Relaxed structures from a DFT study of interstitial H near the interface of pseudomorphic In0.5Ga0.5As on InP(001)

They can include metastable forms and reference structures, such as a clean host or a free molecule. Learned potentials proposed many of the starting structures, and made any amorphous part.

A periodic cell (As56Ga24HIn72P40, net moment 1 μB), relaxed in r2SCAN:
193
Lattice="11.8138 0 0 0 11.8138 0 0 0 35.5036" pbc="T T T"
As 4.376 1.569 0.758
As 10.282 1.568 0.759
As 1.535 4.334 0.757
As 7.442 4.334 0.758
As 4.376 7.476 0.759
As 10.282 7.475 0.759
As 1.534 10.241 0.758
As 7.442 10.241 0.756
Ga 2.954 2.952 2.23
Ga 8.862 2.951 2.232
In 0.002 5.904 2.194
In 5.909 5.905 2.195
Ga 2.955 8.858 2.232
Ga 8.861 8.859 2.23
In 0.001 11.811 2.195
In 5.909 11.811 2.193
As 1.605 1.456 3.673
As 7.51 1.455 3.674
As 4.306 4.446 3.674
As 10.214 4.446 3.675
As 1.604 7.362 3.675
As 7.51 7.365 3.674
As 4.308 10.353 3.674
As 10.212 10.351 3.674
In 0.001 2.949 5.126
In 5.906 2.949 5.123
In 5.905 8.855 5.128
In 11.812 8.854 5.125
Ga 2.956 -0.001 5.152
Ga 2.957 5.905 5.156
Ga 8.864 5.909 5.152
Ga 8.861 11.81 5.153
As 4.319 1.476 6.604
As 10.23 1.47 6.6
As 1.594 4.423 6.601
As 7.496 4.429 6.59
As 4.319 7.38 6.609
As 10.228 7.382 6.607
As 1.592 10.331 6.594
As 7.496 10.33 6.601
Ga 8.862 2.958 8.047
Ga 2.956 2.952 8.071
In 0.007 5.902 8.082
In 5.914 5.902 8.081
Ga 2.945 8.859 8.067
Ga 8.858 8.86 8.071
In 0.006 11.803 8.076
In 5.907 11.806 8.079
As 1.599 1.473 9.531
As 7.504 1.494 9.509
As 4.318 4.419 9.537
As 10.227 4.407 9.52
As 1.595 7.387 9.541
As 7.524 7.363 9.533
As 4.308 10.323 9.531
As 10.243 10.312 9.529
Ga 8.885 0.018 10.947
In 0.004 2.948 11.011
In 5.905 2.938 11.02
Ga 2.958 5.906 11.002
Ga 8.936 5.924 11.021
In 5.906 8.831 10.988
Ga 2.948 11.803 11.005
In 11.748 8.773 11.06
As 7.513 4.434 12.441
As 1.569 10.318 12.438
As 7.472 10.404 12.355
As 4.301 1.464 12.476
As 10.222 1.464 12.461
As 1.584 4.448 12.466
As 4.319 7.371 12.476
As 10.107 7.424 12.552
In 0.021 0.006 13.935
Ga 2.946 2.961 13.922
Ga 8.853 2.958 13.918
In 5.914 5.879 13.944
In 11.76 5.939 13.91
Ga 2.933 8.866 13.919
In 5.919 11.798 13.976
Ga 8.344 9.387 14.433
H 7.294 10.265 15.318
As 1.605 1.501 15.402
As 7.521 1.508 15.405
As 4.31 4.396 15.403
As 10.241 4.382 15.395
As 7.502 7.308 15.444
As 1.591 7.382 15.383
As 4.287 10.3 15.402
As 10.301 10.377 15.479
Ga 2.959 5.908 16.841
Ga 2.945 11.799 16.839
Ga 8.899 0.035 16.882
In 0.012 2.946 16.913
In 5.912 2.945 16.906
Ga 8.885 5.85 16.858
In 0.027 8.825 16.924
In 5.927 8.851 16.894
As 4.37 1.364 18.322
As 1.552 4.526 18.327
As 7.448 4.509 18.347
As 4.357 7.294 18.333
As 10.271 7.271 18.334
As 1.543 10.429 18.341
As 7.462 10.436 18.333
As 10.285 1.416 18.377
In 2.964 2.946 19.89
In 8.86 2.965 19.932
In 0.007 5.903 19.942
In 5.898 5.911 19.934
In 2.955 8.857 19.906
In 8.86 8.861 19.898
In 5.915 11.803 19.942
In 0.005 -0.001 19.952
P 1.481 1.497 21.397
P 7.376 1.491 21.405
P 4.443 4.401 21.393
P 10.354 4.417 21.412
P 1.472 7.401 21.401
P 7.379 7.399 21.392
P 4.442 10.312 21.399
P 10.351 10.307 21.399
In 0.009 2.95 22.899
In 5.909 2.95 22.9
In 2.959 5.9 22.855
In 8.863 5.912 22.863
In 0.004 8.855 22.902
In 5.913 8.855 22.896
In 2.961 11.811 22.859
In 8.865 11.806 22.858
P 10.336 1.465 24.349
P 4.428 7.371 24.348
P 4.428 1.467 24.355
P 1.489 4.435 24.353
P 7.393 4.436 24.351
P 10.334 7.377 24.357
P 1.488 10.342 24.351
P 7.393 10.339 24.352
In 2.957 2.951 25.831
In 8.865 2.95 25.826
In 0.004 5.904 25.829
In 5.91 5.904 25.828
In 2.958 8.856 25.827
In 8.863 8.86 25.833
In 0.004 11.811 25.828
In 5.911 11.81 25.828
P 1.478 1.474 27.302
P 7.386 1.474 27.301
P 4.435 4.429 27.303
P 10.341 4.427 27.301
P 1.479 7.381 27.301
P 7.384 7.38 27.303
P 4.435 10.334 27.301
P 10.342 10.337 27.303
In 8.863 -0.001 28.78
In 0.002 2.951 28.778
In 5.91 2.951 28.777
In 2.956 5.905 28.779
In 8.863 5.904 28.779
In 0.003 8.858 28.777
In 5.909 8.858 28.779
In 2.956 11.811 28.778
P 4.427 1.483 30.251
P 10.334 1.483 30.253
P 1.484 4.42 30.252
P 7.392 4.42 30.252
P 4.426 7.39 30.253
P 10.334 7.39 30.251
P 1.485 10.327 30.252
P 7.392 10.327 30.252
In 2.955 2.951 31.748
In 8.862 2.952 31.749
In 0.002 5.905 31.707
In 5.909 5.905 31.707
In 2.955 8.858 31.749
In 8.862 8.858 31.748
In 0.002 11.812 31.707
In 5.909 11.812 31.707
P 1.472 1.451 33.203
P 7.379 1.451 33.203
P 4.438 4.452 33.203
P 10.345 4.452 33.204
P 1.472 7.358 33.204
P 7.379 7.357 33.203
P 4.438 10.359 33.204
P 10.345 10.359 33.203
In 0.001 2.951 34.655
In 5.908 2.951 34.655
In 2.955 5.905 34.709
In 8.862 5.905 34.709
In 0.001 8.858 34.656
In 5.908 8.858 34.654
In 2.955 11.812 34.709
In 8.862 11.812 34.708

A periodic cell (As56Ga24HIn72P40, charge -1), relaxed in r2SCAN:
193
Lattice="11.8138 0 0 0 11.8138 0 0 0 35.5036" pbc="T T T"
As 4.373 1.561 0.762
As 10.281 1.563 0.765
As 1.53 4.33 0.764
As 7.44 4.33 0.763
As 4.374 7.471 0.765
As 10.28 7.465 0.758
As 1.536 10.237 0.76
As 7.438 10.236 0.764
Ga 2.951 2.942 2.237
Ga 8.859 2.944 2.24
In 5.908 5.899 2.204
In 11.809 5.896 2.206
Ga 8.86 8.843 2.233
Ga 2.953 8.852 2.24
In 0.005 11.805 2.202
In 5.903 11.803 2.206
As 1.606 1.447 3.682
As 7.512 1.444 3.677
As 4.306 4.433 3.672
As 10.212 4.432 3.685
As 1.599 7.357 3.676
As 7.513 7.352 3.682
As 4.306 10.341 3.685
As 10.224 10.327 3.664
In 0.002 2.936 5.141
In 5.905 2.939 5.13
Ga 2.95 5.89 5.147
In 0.002 8.844 5.146
In 5.91 8.844 5.139
Ga 8.874 11.782 5.135
Ga 8.862 5.891 5.168
Ga 2.953 11.798 5.168
As 10.236 1.424 6.587
As 4.323 1.462 6.608
As 1.593 4.42 6.602
As 7.495 4.407 6.606
As 4.311 7.361 6.592
As 10.231 7.364 6.619
As 1.59 10.321 6.618
As 7.522 10.314 6.592
Ga 8.864 2.892 8.031
Ga 2.951 2.942 8.067
In 0.012 5.89 8.101
In 5.894 5.888 8.076
Ga 2.958 8.832 8.069
Ga 8.868 8.842 8.084
In 0.001 11.788 8.114
In 5.942 11.799 8.059
As 1.614 1.47 9.539
As 7.507 1.467 9.542
As 10.238 4.325 9.479
As 4.312 4.401 9.539
As 7.495 7.358 9.519
As 4.367 10.296 9.486
As 1.594 7.386 9.555
As 10.226 10.301 9.572
Ga 8.857 5.791 10.891
Ga 3.026 11.783 10.936
In 0.009 2.921 11.045
In 5.903 2.932 11.03
Ga 2.953 5.889 11
In 5.92 8.838 11.023
Ga 8.858 11.795 11.015
In 0.006 8.84 11.101
As 10.162 7.223 12.338
As 1.665 10.404 12.403
As 4.319 1.442 12.473
As 10.197 1.46 12.505
As 1.578 4.449 12.487
As 7.485 4.436 12.46
As 4.312 7.362 12.472
As 7.485 10.348 12.492
Ga 8.863 8.771 13.825
Ga 2.944 2.941 13.907
Ga 8.84 2.978 13.937
Ga 2.923 8.862 13.903
In 0.017 0.002 13.956
In 5.91 0.012 14.007
In 5.906 5.907 13.97
In 11.812 5.98 13.971
As 11.005 9.479 14.593
As 1.574 1.522 15.424
As 7.488 1.55 15.443
As 4.331 4.362 15.399
As 10.214 4.434 15.407
As 7.496 7.433 15.406
As 4.287 10.309 15.414
As 1.673 7.368 15.456
H 9.719 11.023 16.092
Ga 2.934 0.011 16.84
Ga 3.021 5.877 16.823
Ga 8.845 5.927 16.836
In 5.898 2.962 16.936
In 11.797 2.991 16.933
In 0.01 8.84 16.924
In 5.911 8.897 16.924
Ga 8.824 0.128 16.952
As 4.334 1.394 18.349
As 1.549 4.565 18.336
As 7.428 4.567 18.349
As 4.366 7.309 18.341
As 10.233 7.318 18.347
As 1.501 10.473 18.34
As 10.243 1.489 18.422
As 7.408 10.497 18.377
In 2.928 2.979 19.899
In 11.8 5.942 19.931
In 2.93 8.889 19.879
In 8.826 8.907 19.9
In 5.861 0.024 19.974
In 11.785 0.049 19.953
In 8.836 3.04 19.953
In 5.895 5.949 19.956
P 1.456 1.526 21.419
P 7.351 1.533 21.414
P 4.423 4.432 21.403
P 10.342 4.471 21.438
P 1.457 7.435 21.399
P 7.367 7.439 21.419
P 4.398 10.331 21.421
P 10.328 10.344 21.408
In 2.929 0.023 22.872
In 8.84 0.03 22.857
In 5.886 2.982 22.908
In 11.799 2.983 22.907
In 2.938 5.931 22.852
In 8.85 5.954 22.882
In 5.885 8.886 22.904
In 11.8 8.887 22.896
P 4.408 1.491 24.366
P 10.316 1.492 24.361
P 1.474 4.464 24.363
P 7.377 4.464 24.363
P 4.408 7.394 24.361
P 10.326 7.412 24.376
P 1.464 10.364 24.369
P 7.374 10.37 24.36
In 5.893 0.021 25.835
In 11.795 0.021 25.835
In 2.939 2.975 25.836
In 8.845 2.975 25.833
In 5.892 5.927 25.835
In 11.804 5.928 25.837
In 2.939 8.878 25.834
In 8.845 8.89 25.838
P 1.463 1.493 27.311
P 7.372 1.493 27.312
P 4.422 4.446 27.313
P 10.329 4.447 27.31
P 1.466 7.399 27.316
P 7.371 7.401 27.311
P 4.421 10.352 27.311
P 10.327 10.357 27.317
In 2.942 0.013 28.784
In 8.848 0.016 28.789
In 5.896 2.967 28.785
In 11.802 2.967 28.785
In 2.943 5.92 28.788
In 8.849 5.921 28.784
In 5.895 8.874 28.785
In 11.802 8.874 28.785
P 4.417 1.493 30.259
P 10.324 1.495 30.261
P 1.475 4.43 30.26
P 7.382 4.431 30.259
P 4.418 7.4 30.261
P 10.324 7.4 30.26
P 1.475 10.338 30.26
P 7.382 10.338 30.26
In 5.899 0.006 31.715
In 11.805 0.006 31.716
In 5.899 5.913 31.715
In 11.806 5.913 31.715
In 2.945 2.959 31.757
In 8.852 2.96 31.756
In 2.945 8.866 31.756
In 8.852 8.867 31.757
P 1.466 1.455 33.21
P 7.373 1.454 33.211
P 4.432 4.455 33.211
P 10.339 4.454 33.209
P 1.467 7.361 33.21
P 7.373 7.361 33.209
P 4.433 10.362 33.209
P 10.339 10.362 33.211
In 5.902 2.952 34.665
In 11.808 2.952 34.664
In 2.948 5.906 34.719
In 8.854 5.903 34.714
In 5.901 8.859 34.664
In 11.809 8.859 34.664
In 2.949 11.812 34.714
In 8.855 11.812 34.719

A periodic cell (As56Ga24HIn72P40, net moment 1 μB), relaxed in r2SCAN:
193
Lattice="11.8138 0 0 0 11.8138 0 0 0 35.5036" pbc="T T T"
As 4.366 1.561 0.762
As 10.273 1.561 0.764
As 1.524 4.328 0.761
As 7.433 4.327 0.764
As 4.366 7.469 0.764
As 10.273 7.465 0.759
As 1.525 10.235 0.763
As 7.43 10.234 0.76
Ga 2.941 2.94 2.231
Ga 8.848 2.939 2.236
In 5.895 5.893 2.199
In 11.801 5.892 2.198
Ga 2.941 8.848 2.236
Ga 8.846 8.842 2.227
In 5.893 11.799 2.197
In 11.801 11.799 2.2
As 1.592 1.445 3.676
As 7.496 1.441 3.677
As 4.291 4.431 3.674
As 10.2 4.431 3.679
As 1.588 7.35 3.677
As 7.497 7.35 3.677
As 4.292 10.34 3.68
As 10.195 10.331 3.667
In 5.888 2.932 5.122
In 11.801 2.934 5.127
Ga 2.937 5.886 5.149
In 5.891 8.839 5.126
In 11.791 8.839 5.121
Ga 8.844 11.782 5.143
Ga 8.844 5.886 5.154
Ga 2.938 11.798 5.154
As 10.215 1.434 6.585
As 4.302 1.46 6.607
As 1.577 4.409 6.605
As 7.478 4.403 6.598
As 4.299 7.362 6.599
As 10.21 7.361 6.606
As 1.562 10.318 6.594
As 7.477 10.314 6.606
Ga 8.845 2.901 8.025
Ga 2.923 8.839 8.042
Ga 2.938 2.934 8.067
In 5.884 5.879 8.069
In 11.8 5.883 8.079
Ga 8.838 8.831 8.058
In 5.887 11.79 8.081
In 11.8 11.792 8.083
As 1.58 1.464 9.543
As 7.489 1.462 9.528
As 10.209 4.347 9.486
As 4.295 4.402 9.541
As 1.581 7.374 9.532
As 7.479 7.358 9.526
As 4.264 10.312 9.514
As 10.199 10.303 9.53
Ga 8.841 5.811 10.915
In 5.891 2.924 11.011
In 11.796 2.929 11.019
Ga 2.935 5.891 10.993
In 5.853 8.834 10.968
In 11.789 8.835 11.007
Ga 2.934 11.793 11.001
Ga 8.838 11.782 10.979
As 10.217 7.234 12.364
As 7.43 10.329 12.415
As 4.311 1.439 12.48
As 10.201 1.432 12.474
As 1.58 4.429 12.473
As 7.48 4.42 12.461
As 4.298 7.354 12.471
As 1.561 10.332 12.478
Ga 8.738 8.662 13.679
Ga 8.85 2.942 13.909
Ga 2.986 2.977 13.912
Ga 2.942 8.855 13.913
In 0.081 0.094 13.967
In 5.899 5.894 13.961
In 11.799 5.883 13.971
In 5.905 11.791 13.979
H 9.714 9.671 14.647
As 7.498 1.511 15.415
As 1.659 1.567 15.43
As 4.31 4.417 15.42
As 10.206 4.381 15.411
As 1.581 7.417 15.404
As 7.493 7.392 15.397
As 4.293 10.3 15.414
As 10.517 10.653 15.785
Ga 2.956 5.928 16.843
Ga 8.861 5.904 16.829
Ga 2.974 0.019 16.856
In 0.016 2.975 16.93
In 5.912 2.975 16.921
In 5.923 8.876 16.901
Ga 8.847 0.14 16.973
In 0.1 8.846 17.037
As 4.381 1.397 18.349
As 1.553 4.559 18.346
As 7.457 4.551 18.345
As 4.376 7.309 18.334
As 10.264 7.287 18.339
As 7.452 10.457 18.347
As 10.289 1.475 18.431
As 1.613 10.47 18.407
In 2.962 2.975 19.903
In 5.911 5.93 19.945
In 3.013 8.883 19.944
In 8.868 8.879 19.904
In 0.014 0.022 19.971
In 5.919 0.022 19.963
In 8.869 3.035 19.966
In 0.009 5.933 19.958
P 1.484 1.526 21.416
P 7.386 1.528 21.415
P 4.447 4.428 21.403
P 10.365 4.465 21.45
P 1.488 7.431 21.407
P 7.382 7.427 21.405
P 4.472 10.345 21.442
P 10.352 10.33 21.407
In 2.963 0.025 22.878
In 8.869 0.021 22.867
In 0.013 2.976 22.92
In 5.91 2.974 22.912
In 2.962 5.924 22.867
In 8.864 5.95 22.889
In 0.012 8.879 22.909
In 5.932 8.877 22.927
P 4.433 1.491 24.37
P 10.34 1.486 24.362
P 1.496 4.459 24.369
P 7.395 4.458 24.363
P 4.433 7.391 24.362
P 10.343 7.407 24.375
P 1.491 10.364 24.363
P 7.409 10.366 24.372
In 0.005 0.014 25.841
In 5.913 0.015 25.842
In 2.96 2.97 25.847
In 8.864 2.968 25.837
In 0.006 5.923 25.842
In 5.91 5.92 25.843
In 2.959 8.874 25.838
In 8.872 8.883 25.853
P 1.48 1.489 27.313
P 7.388 1.491 27.313
P 4.438 4.444 27.318
P 10.343 4.442 27.311
P 1.482 7.397 27.313
P 7.388 7.397 27.312
P 4.437 10.349 27.311
P 10.349 10.356 27.322
In 2.955 0.007 28.788
In 8.861 0.012 28.793
In 0 2.962 28.788
In 5.909 2.961 28.79
In 2.954 5.916 28.791
In 8.861 5.915 28.788
In 0.004 8.868 28.791
In 5.908 8.868 28.788
P 4.426 1.49 30.261
P 10.333 1.493 30.263
P 1.483 4.428 30.261
P 7.391 4.428 30.261
P 4.426 7.399 30.261
P 10.332 7.397 30.261
P 1.485 10.336 30.262
P 7.39 10.335 30.261
In 5.903 0.001 31.716
In 11.81 0.001 31.716
In 5.903 5.908 31.715
In 11.81 5.908 31.716
In 2.95 2.955 31.757
In 8.857 2.955 31.758
In 2.951 8.862 31.758
In 8.857 8.861 31.757
P 1.467 1.452 33.21
P 7.374 1.452 33.21
P 4.433 4.453 33.211
P 10.34 4.452 33.21
P 1.468 7.359 33.21
P 7.374 7.358 33.21
P 4.433 10.36 33.211
P 10.34 10.36 33.211
In 5.899 2.947 34.662
In 11.805 2.947 34.661
In 2.945 5.901 34.715
In 8.851 5.899 34.713
In 5.898 8.854 34.66
In 11.806 8.854 34.661
In 2.945 11.807 34.715
In 8.852 11.807 34.715

A periodic cell (As56Ga24HIn72P40, charge -1), relaxed in r2SCAN:
193
Lattice="11.8138 0 0 0 11.8138 0 0 0 35.5036" pbc="T T T"
As 4.376 1.57 0.766
As 10.284 1.57 0.767
As 1.535 4.337 0.766
As 7.442 4.338 0.766
As 4.377 7.477 0.767
As 10.284 7.476 0.765
As 1.536 10.244 0.766
As 7.442 10.244 0.766
In 0.003 0 2.207
In 5.908 -0.001 2.206
Ga 2.955 2.953 2.241
Ga 8.862 2.954 2.241
In 0.001 5.906 2.207
In 5.909 5.907 2.208
Ga 2.956 8.86 2.241
Ga 8.862 8.859 2.24
As 1.604 1.46 3.686
As 7.509 1.46 3.683
As 4.306 4.446 3.684
As 10.213 4.446 3.686
As 1.604 7.367 3.684
As 7.512 7.367 3.686
As 4.307 10.353 3.686
As 10.213 10.351 3.683
In 0 2.952 5.143
In 5.907 2.952 5.141
In 0.001 8.858 5.141
In 5.908 8.859 5.143
Ga 2.956 0 5.167
Ga 2.954 5.906 5.164
Ga 8.862 5.906 5.168
Ga 8.86 11.811 5.16
As 4.319 1.476 6.617
As 10.222 1.471 6.609
As 1.59 4.431 6.613
As 7.495 4.429 6.614
As 4.319 7.381 6.613
As 10.227 7.382 6.616
As 1.591 10.335 6.614
As 7.497 10.34 6.612
In 5.909 0 8.099
Ga 8.858 2.946 8.073
Ga 2.953 2.955 8.079
In 0.003 5.906 8.099
In 5.904 5.903 8.097
Ga 2.955 8.858 8.077
Ga 8.861 8.863 8.075
In 11.811 11.811 8.091
As 1.588 1.487 9.537
As 10.22 4.408 9.534
As 1.6 7.392 9.549
As 7.5 7.396 9.537
As 4.311 10.326 9.542
As 10.221 10.326 9.545
As 7.5 1.489 9.55
As 4.311 4.419 9.551
Ga 2.946 0.002 10.994
In 5.893 2.942 11.045
In -0.001 2.951 11.035
Ga 2.957 5.908 11.016
Ga 8.858 5.897 10.98
In 5.911 8.864 11.032
In 11.81 8.853 11.035
Ga 8.858 11.81 11.005
As 4.295 1.444 12.476
As 10.218 1.464 12.483
As 1.59 4.447 12.484
As 7.489 4.465 12.46
As 10.226 7.327 12.453
As 4.319 7.373 12.486
As 1.59 10.357 12.468
As 7.506 10.353 12.471
Ga 2.947 2.943 13.926
Ga 8.87 3 13.908
Ga 8.887 8.834 13.899
Ga 2.947 8.87 13.928
In 0.024 0.023 13.98
In 0 5.901 13.994
In 5.912 5.913 13.995
In 5.917 11.812 13.994
As 10.298 10.235 15.349
As 1.584 1.536 15.443
As 7.469 1.611 15.355
As 4.301 4.398 15.413
As 10.235 4.388 15.434
As 1.604 7.412 15.418
As 7.516 7.417 15.42
As 4.288 10.308 15.418
H 7.34 10.461 15.49
Ga 8.38 11.359 16.373
Ga 2.939 5.889 16.844
Ga 8.858 5.898 16.834
Ga 2.937 11.811 16.836
In 5.911 2.986 16.94
In 0.031 8.859 16.949
In 5.917 8.879 16.937
In 11.728 2.87 17.016
As 10.107 1.22 18.223
As 4.369 1.375 18.329
As 1.52 4.506 18.322
As 4.351 7.269 18.325
As 10.273 7.281 18.338
As 7.479 4.532 18.362
As 7.434 10.401 18.442
As 1.538 10.468 18.365
In 8.944 2.896 19.843
In 11.75 0.092 19.891
In 2.952 2.955 19.884
In 0.007 5.9 19.938
In 5.911 5.913 19.933
In 8.892 8.848 19.938
In 2.957 8.864 19.882
In 5.902 0.024 19.972
P 1.471 1.5 21.393
P 7.395 1.525 21.399
P 4.442 4.408 21.393
P 10.345 4.404 21.395
P 1.474 7.409 21.395
P 7.379 7.396 21.414
P 4.432 10.315 21.406
P 10.376 10.332 21.404
In 2.945 0.002 22.849
In 8.863 0.001 22.84
In 2.959 5.908 22.844
In 0.01 2.96 22.885
In 5.916 2.959 22.889
In 8.865 5.894 22.854
In 0.011 8.868 22.892
In 5.912 8.865 22.894
P 4.427 1.471 24.347
P 10.337 1.472 24.347
P 10.337 7.377 24.349
P 1.49 4.443 24.353
P 7.392 4.437 24.363
P 4.428 7.377 24.352
P 1.488 10.346 24.363
P 7.395 10.35 24.353
In 0.001 0.005 25.823
In 5.91 0.004 25.82
In 2.96 2.956 25.821
In 8.868 2.951 25.824
In 0.005 5.911 25.822
In 5.911 5.911 25.826
In 2.961 8.861 25.827
In 8.866 8.862 25.82
P 1.48 1.48 27.303
P 7.386 1.477 27.305
P 4.436 4.432 27.305
P 10.344 4.433 27.304
P 1.48 7.385 27.306
P 7.388 7.387 27.305
P 4.439 10.34 27.306
P 10.342 10.339 27.304
In 2.957 0.003 28.776
In 8.863 0 28.778
In 0.005 2.956 28.776
In 5.912 2.955 28.776
In 2.957 5.908 28.779
In 8.865 5.908 28.776
In 0.004 8.863 28.776
In 5.913 8.863 28.778
P 4.429 1.487 30.256
P 10.335 1.486 30.255
P 1.486 4.423 30.257
P 7.394 4.424 30.256
P 4.429 7.394 30.256
P 10.336 7.393 30.256
P 1.487 10.331 30.256
P 7.394 10.331 30.258
In 0.003 0.001 31.71
In 5.91 0.002 31.711
In 0.004 5.908 31.711
In 5.911 5.908 31.71
In 2.957 2.954 31.752
In 8.864 2.954 31.751
In 2.957 8.862 31.751
In 8.865 8.861 31.753
P 1.474 1.454 33.209
P 7.381 1.455 33.21
P 4.44 4.455 33.21
P 10.347 4.455 33.209
P 1.474 7.361 33.21
P 7.381 7.361 33.209
P 4.439 10.362 33.21
P 10.347 10.362 33.21
In 2.956 0 34.715
In 8.863 0 34.716
In 0.003 2.953 34.663
In 5.91 2.954 34.663
In 2.956 5.907 34.716
In 8.863 5.907 34.715
In 0.003 8.861 34.663
In 5.91 8.86 34.663

A periodic cell (As56Ga24HIn72P40, net moment 1 μB), relaxed in r2SCAN:
193
Lattice="11.8138 0 0 0 11.8138 0 0 0 35.5036" pbc="T T T"
As 4.378 1.571 0.764
As 10.285 1.571 0.766
As 1.537 4.336 0.765
As 7.444 4.337 0.765
As 4.379 7.478 0.766
As 10.285 7.477 0.764
As 1.538 10.243 0.766
As 7.444 10.243 0.765
In 0.005 0 2.201
In 5.91 -0.001 2.2
Ga 2.957 2.953 2.238
Ga 8.865 2.954 2.238
In 0.004 5.907 2.201
In 5.912 5.907 2.202
Ga 2.958 8.861 2.239
Ga 8.865 8.859 2.237
As 1.607 1.458 3.684
As 7.512 1.458 3.68
As 4.309 4.447 3.681
As 10.216 4.448 3.683
As 1.607 7.365 3.681
As 7.515 7.365 3.683
As 4.31 10.355 3.684
As 10.217 10.353 3.68
In 0.004 2.952 5.134
In 5.91 2.952 5.132
In 0.005 8.859 5.132
In 5.912 8.859 5.134
Ga 2.959 0 5.163
Ga 2.958 5.906 5.159
Ga 8.866 5.906 5.163
Ga 8.864 11.812 5.156
As 4.323 1.479 6.614
As 10.228 1.473 6.606
As 1.594 4.429 6.609
As 7.499 4.426 6.609
As 4.323 7.382 6.609
As 10.232 7.385 6.612
As 1.594 10.333 6.61
As 7.5 10.338 6.608
In 5.914 0 8.089
Ga 8.862 2.946 8.067
Ga 2.957 2.956 8.075
In 0.007 5.906 8.089
In 5.909 5.902 8.087
Ga 2.96 8.857 8.072
Ga 8.865 8.863 8.069
In 0.004 11.811 8.083
As 1.593 1.485 9.536
As 7.503 1.487 9.546
As 4.315 4.422 9.548
As 10.224 4.411 9.529
As 1.604 7.389 9.543
As 7.504 7.394 9.53
As 4.315 10.33 9.537
As 10.225 10.329 9.54
Ga 2.955 0.003 10.996
In 5.897 2.941 11.039
In 0.001 2.95 11.027
Ga 2.961 5.907 11.014
Ga 8.862 5.899 10.976
In 0.002 8.854 11.023
In 5.913 8.863 11.02
Ga 8.862 11.811 11.001
As 10.234 7.33 12.446
As 4.309 1.442 12.481
As 10.221 1.467 12.48
As 1.594 4.441 12.479
As 7.492 4.465 12.454
As 4.322 7.376 12.482
As 7.511 10.345 12.461
As 1.593 10.355 12.461
Ga 2.953 2.942 13.93
Ga 8.872 3.006 13.907
Ga 8.892 8.834 13.896
Ga 2.947 8.87 13.928
In 0.028 0.023 13.973
In 0.005 5.9 13.988
In 5.915 5.914 13.991
In 5.935 11.796 14.006
As 10.3 10.239 15.341
As 1.584 1.535 15.438
As 7.473 1.617 15.355
As 4.3 4.405 15.411
As 10.235 4.396 15.429
As 1.604 7.411 15.414
As 7.517 7.418 15.414
As 4.282 10.31 15.417
H 7.353 10.463 15.485
Ga 8.383 11.364 16.386
Ga 8.857 5.902 16.847
Ga 2.934 11.812 16.849
In 5.91 2.988 16.938
Ga 2.935 5.889 16.855
In 0.028 8.859 16.946
In 5.912 8.878 16.938
In 11.725 2.87 17.012
As 10.104 1.22 18.21
As 4.371 1.377 18.328
As 1.513 4.502 18.32
As 4.351 7.27 18.325
As 10.274 7.285 18.337
As 7.473 4.531 18.36
As 7.427 10.395 18.438
As 1.531 10.464 18.363
In 11.742 0.091 19.901
In 8.938 2.89 19.854
In 2.949 2.953 19.895
In 5.908 5.911 19.949
In 2.953 8.862 19.897
In 5.9 0.02 19.984
In 0.004 5.897 19.95
In 8.889 8.846 19.951
P 1.464 1.499 21.391
P 7.391 1.523 21.4
P 4.436 4.407 21.395
P 10.339 4.401 21.392
P 1.469 7.408 21.397
P 7.375 7.396 21.416
P 4.426 10.315 21.409
P 10.37 10.334 21.404
In 2.939 0.002 22.86
In 8.858 0 22.854
In 0.004 2.959 22.895
In 5.911 2.958 22.9
In 2.954 5.907 22.857
In 8.862 5.892 22.866
In 0.006 8.868 22.903
In 5.907 8.864 22.906
P 4.422 1.471 24.348
P 10.333 1.472 24.35
P 10.333 7.376 24.349
P 1.484 4.441 24.354
P 7.388 4.436 24.364
P 4.423 7.376 24.355
P 1.483 10.346 24.364
P 7.39 10.348 24.356
In 5.905 0.004 25.829
In 11.81 0.005 25.832
In 2.955 2.955 25.829
In 8.864 2.95 25.833
In 0.001 5.91 25.83
In 5.907 5.91 25.835
In 2.956 8.861 25.835
In 8.863 8.861 25.828
P 1.476 1.48 27.305
P 7.382 1.477 27.306
P 4.431 4.432 27.307
P 10.34 4.433 27.305
P 1.476 7.385 27.307
P 7.384 7.387 27.306
P 4.434 10.34 27.307
P 10.338 10.339 27.306
In 2.954 0.003 28.782
In 8.86 0 28.783
In 0.002 2.956 28.782
In 5.908 2.955 28.781
In 2.954 5.908 28.784
In 8.862 5.909 28.782
In 0.001 8.863 28.782
In 5.91 8.864 28.783
P 4.426 1.487 30.257
P 10.333 1.486 30.256
P 1.484 4.424 30.258
P 7.391 4.424 30.257
P 4.426 7.394 30.256
P 10.333 7.394 30.257
P 1.484 10.331 30.257
P 7.391 10.331 30.26
In 0.002 0.002 31.712
In 5.908 0.003 31.713
In 0.002 5.909 31.713
In 5.909 5.909 31.712
In 2.956 2.955 31.754
In 8.862 2.955 31.753
In 2.955 8.862 31.753
In 8.863 8.862 31.755
P 1.473 1.454 33.21
P 7.38 1.455 33.21
P 4.439 4.456 33.21
P 10.346 4.455 33.209
P 1.474 7.361 33.21
P 7.38 7.361 33.21
P 4.439 10.362 33.21
P 10.346 10.363 33.21
In 2.956 0.001 34.714
In 8.863 0.001 34.715
In 0.003 2.955 34.661
In 5.91 2.955 34.662
In 2.956 5.908 34.715
In 8.863 5.907 34.714
In 0.003 8.862 34.661
In 5.91 8.862 34.661
